When Nb_Ga in monoclinic IGZO (#10) (host with row-type Ga–Zn order, defect in charge state q = +2) is calculated with r2SCAN meta-GGA (remark: such values missed their lab check), the O 1s E_B(defective) − E_B(pristine) in the initial-state picture for an atom 1.8 Å from the defect centre is 1.61 eV, the initial-state O 1s ΔBE referenced to the defect-free host (1 atom, distance to defect center 1.9 Å, algebraic minimum over 2 nonequivalent sites at that distance) is 1.29 eV, the average initial-state O 1s core-level shift (CLS, binding-energy scale) from pristine bulk for 2 atoms in the shell 1.9 Å from the defect center, higher in value of the shell's 2 environments is 1.54 eV and the O 1s E_B(defective) − E_B(pristine) in the initial-state picture for an atom 2.2 Å from the defect centre is 1.30 eV. When thermal ALD of Ir on Ir(211) from Ir(CH2CHCH2)3, then HCOOH (doses: 10 Pa for 2 s then 100 Pa for 10 s, with 5 s purges) is calculated with a mean-field microkinetic model on RPBE//rev-vdW-DF2 (worse than guessing on published processes) (remark: this model missed its lab check; every site acts as a step edge in the model; the precursor already loosens a ligand as it lands; the model has no sink for the precursor's carbon, so any that stays limits growth; unlimited, CVD-like growth from an endless supply of gas, with solid C favoured), the net number of Ir atoms deposited per unit area per cycle at 300 °C is 2.2 atoms/nm² and the net number of Ir atoms deposited per unit area per cycle at 400 °C is 9.1 atoms/nm². We ran ωB97M-V//ωB97X-D3(BJ) on the removal of OH from gaseous CO(OH)2 to leave HOCO (parent molecule: carbonic acid) (remark: not checked against measurements) and found that its ΔE_diss(0 K) is 4.82 eV. When an O atom (bonded to 2 In and 1 Ga at 1.96 to 2.09 Å) in amorphous In-Ga-Zn oxide (In:Ga:Zn = 2:3:1) (defect-free, quenched sample 2) is calculated with r2SCAN with semicore states (remark: such values missed their lab check; a learned potential made the glass), the C_Q(¹⁷O) is 4.98 MHz. We ran r2SCAN + one-dimensional multiphonon theory with HSE06 coupling on S_O in periclase (magnesia) (net spin moment: 0 μB for charge +4, 1 μB for charge +3) (remark: one charge is never the lowest (negative U); the spin is unsure; an unsure charge correction; one vibration describes it poorly; one charge would lose its carrier to a band; from an extrapolated curve; other routes probably dominate; such values missed their lab check badly, and real capture can be far faster) and found that its direct multiphonon-emission cross section for conduction-band electron capture at room temperature, q = +4 is 6.8e-23 cm². We ran DD-PBE0 on HSE06 geometries on Pt_i in diamond cubic silicon (#227) (charge +1, spin 1/2, about C2h symmetry, nucleus: Pt with 6 Si at 2.38 to 2.43 Å, part of the defect, 2.38 Å from the atom with the most spin) (remark: transition-metal guests' couplings missed their lab check; probably depends on the cell's size; much of the isotropic part may be the PAW potential's error; the orbital term is left out, and may be large) and found that its isotropic hfcc for ¹⁹⁵Pt is -201 MHz. When the gas-phase dissociative electron attachment e⁻ + SiCpCl2 → SiCl2 + Cp⁻ is calculated with ωB97M-V//ωB97X-D3(BJ) (remark: not checked against measurements), the thermochemical threshold at 0 K is -0.68 eV. When Mo((CH3)3CN)2(N(CH3)2)2 adsorbed on Mo(110) precovered with 2.3 (CH3)3CN per nm² (1.75 nm² surface supercell) is calculated with rev-vdW-DF2, the nearest-neighbour distance from adsorbate Mo to surface Mo is 2.81 Å, the minimum adsorbate–surface N–Mo distance is 2.03 Å, the minimum adsorbate–surface C–Mo distance is 2.65 Å, the length of the longest C-C bond within the adsorbed species is 1.54 Å, the max. Mo-N bond length (adsorbate) is 2.19 Å and the max. C-N bond length (adsorbate) is 1.49 Å. We ran rev-vdW-DF2 on AuMe3(PMe3) adsorbed on bare Cu(111) (coverage 0.67 per nm², intact) (remark: the same calculation in r2SCAN+rVV10 missed its lab check) and found that its adsorption energy (negative if bound) is -0.94 eV. When F at a vacancy trap on the Al sublattice of tetragonal AlTiN2 (#141) is calculated with r2SCAN+rVV10 on rescaled r2SCAN geometries (remark: not checked against measurements; the lone vacancy reconstructs, with one Ti atom moved from its own site to a site of Al), the log₁₀ c_v for 50% F trapping at 100 °C (c_v in vacancies per host atom) is -19.4, the log₁₀ c_v for 50% F trapping at 400 °C (c_v in vacancies per host atom) is -10.8 and the log₁₀ c_v for 50% F trapping at 800 °C (c_v in vacancies per host atom) is -6.8. We ran r2SCAN meta-GGA on Si on Ga's site in wurtzite GaN (P63mc) (charge +1, C3v symmetry, local vibrational mode: the highest of 5, 2-fold degenerate) (remark: may lie within the host's longitudinal optical band) and found that its ν_harm is 777 cm-1 and its wavenumber ν̃ in the harmonic approximation (Si-30 replacing Si-28 on the defect's Si site) is 770 cm-1. When the reaction CH3CH2CO* → CH3CHCO* + H* on Co(0001) is calculated with rev-vdW-DF2, the C-H separation at the saddle point for the dissociating bond is 1.53 Å, the imaginary frequency of the transition state (magnitude, rigid slab) is 884 cm-1, the q_ads(TS), net Bader charge is -0.68 e and the ZPE correction to the forward barrier is -0.16 eV. We ran transition-state theory on rev-vdW-DF2//r2SCAN+rVV10 (no better than guessing on published processes) on the initial uptake of bis(2,4-dimethylpentadienyl)ruthenium with no inhibitor on bare cubic TaN(100), distorted versus amorphous SiO2 with 4.1 OH per nm² (precursor pressure at the surface 10 Pa) (remark: this method missed its lab check on sticking probabilities; first steps on ideal surfaces, not a film's selectivity; one patch of a glass that a learned potential made; the slab has a lower form; this approach missed its lab check on selectivity; uptake on SiO2 is rough; uptake on TaN(100) may be too high) and found that its log10(rate on TaN(100) / rate on SiO2) at 150 °C is 9.5, its log10(rate on TaN(100) / rate on SiO2) at 250 °C is 8.4 and its log10(rate on TaN(100) / rate on SiO2) at 350 °C is 7.9. When Pb_Si in quartz (silicon dioxide) (#154) (charge +1, spin 1/2, about C1 symmetry, nucleus: O with 2 Si at 1.59 to 1.64 Å, 2.49 Å from the atom with the most spin) is calculated with r2SCAN on HSE06 geometries (remark: HSE06, which gave the structure, may spread the hole too far), the eQV_zz/h at the ¹⁷O nucleus is -4.50 MHz and the integrated spin magnetization in the atom's Voronoi volume is 0.101 electrons. When an O atom (bonded to 1 Ga and 3 Zn at 1.83 to 2.32 Å) in a-Ga-Zn-O (cation ratio Ga:Zn = 5:1) (defect-free, melt-quenched sample 1) is calculated with r2SCAN meta-GGA (remark: such values missed their lab check; a learned potential made the glass; the sign means little, as η is near 1), the C_Q(¹⁷O) is 3.68 MHz and the η_Q is 0.92. When the reaction BH3(g) → BH2* + H* (dissociative adsorption) at the two atoms of one dimer (bare Si and bare Si) on clean silicon (001) 2×1 surface with one carbon atom just beneath the site (surface cell area 2.36 nm²) is calculated with RPBE//r2SCAN+rVV10 (remark: not checked against measurements), the E_ads before reaction (negative = bound) is -1.80 eV and the E(product) − E(separated reactants) is -1.76 eV. When the reaction N(surface) + 3 HCl(g) → 3 Cl(surface) + NH3(g) on reconstructed bare β-Si3N4(0001) after substitution of Cl for N (0.7 N sites per nm², 3 Cl per site) (surface unit cell of 1.50 nm²) is calculated with r2SCAN+rVV10 (remark: not checked against measurements; a rebuilt layer, which a real surface needn't reach; its edge-sharing tetrahedra may be unusually reactive), the mean ΔE_rxn from zero up to this coverage is -6.64 eV. When V_O + 2H near the interface of a-Al2O3 on bixbyite In2O3(001) (in the bixbyite In2O3 region, d = 0.0 Å from interface 1) is calculated with TASK (remark: one site in one model; one charge is only metastable; the passivant doesn't stay bonded at the defect; its depth differs with its charge; the same calculation in HSE06 missed its lab check), the +3/+2 transition level above the VBM of bixbyite In2O3 is -1.04 eV. When Ru(CO)4* → Ru(CO)3* + CO* on Ru(0001) is calculated with rev-vdW-DF2 (remark: it probably has a faster way to split; an earlier saddle may be higher), the Ru-O separation at the saddle point for the dissociating bond is 2.75 Å, the imaginary frequency of the transition state (magnitude, rigid slab) is 9 cm-1, the q_ads(TS), net Bader charge is -0.77 e and the ZPE correction to the forward barrier is 0.01 eV. We ran HSE06 hybrid DFT on N_O-Si_Hf in m-hafnia (charge 0, spin 1/2, on the O site with 4 Hf at a mean 2.20 Å, about C1 symmetry, nucleus: Hf with 6 O at 2.03 to 2.23 Å and 1 N at 2.44 Å, 2.44 Å from the atom with the most spin) (remark: this charge is never the stable one; the isotropic part lacks core polarization) and found that its ¹⁷⁷Hf principal hyperfine coupling constant (smallest in magnitude) is -3.07 MHz, its principal component of A(¹⁷⁷Hf) with the second-largest magnitude is -3.72 MHz and its principal component of A(¹⁷⁷Hf) with the largest absolute value is 4.58 MHz. We ran optB88-vdW//rev-vdW-DF2 on Ta(NH2)Br3* dissociation into TaBr3* + NH2* on the nitrogen-terminated (10-11) surface of ε-TaN (remark: the same calculation in rev-vdW-DF2 missed its lab check; an earlier saddle may be higher; further bonds break past the saddle) and found that its E_a from the adsorbed reactant is 0.70 eV. We ran rev-vdW-DF2 on adsorbed CH3O on the Al/Rh-terminated (110) surface of RhAl (1.01 nm² surface supercell) (remark: not checked against measurements) and found that its integral formation energy per adsorbate at 1.0 nm⁻² coverage, vs. CH4(g), H2O(g) and H2(g) is 0.26 eV, its integral formation energy per adsorbate at 2.0 nm⁻² coverage, vs. CH4(g), H2O(g) and H2(g) is 0.24 eV, its integral formation energy per adsorbate at 4.0 nm⁻² coverage, vs. CH4(g), H2O(g) and H2(g) is 0.24 eV, its integral formation energy per adsorbate at 5.9 nm⁻² coverage, vs. CH4(g), H2O(g) and H2(g) is 0.30 eV and its integral formation energy per adsorbate at 6.9 nm⁻² coverage, vs. CH4(g), H2O(g) and H2(g) is 0.34 eV. When Sr_Ge in zinc-blende Ge0.5Si0.5 is calculated with G0W0@r2SCAN + r2SCAN relaxation energies (remark: not converged with the cell's size; not checked against measurements), the trap level E_t − E_v (1-/0) is 0.56 eV. We ran r2SCAN meta-GGA on a dangling orbital on nitrogen bridging two Si atoms close to where nitrided SiO2 meets the (110) face of silicon (0.3 Å into the amorphous SiO2 from interface 2, total charge +1, reaction: N-H → bare N + H in a nearby bond) (remark: one path at one site in one model; a carrier stays in the bands, so the reacting atoms have another charge; only H's modes are counted; not checked against measurements) and found that its forward-barrier shift from zero-point motion with hydrogen is -0.173 eV, its zero-point vibrational energy (ZPVE) correction to the forward barrier height, deuterium case is -0.123 eV, its zero-point energy correction to the reverse barrier for hydrogen is -0.079 eV, its ZPVE correction to the reverse reaction barrier with D is -0.056 eV, its change in reaction energy due to zero-point energy, for hydrogen is -0.094 eV and its ΔZPE of reaction for D is -0.067 eV.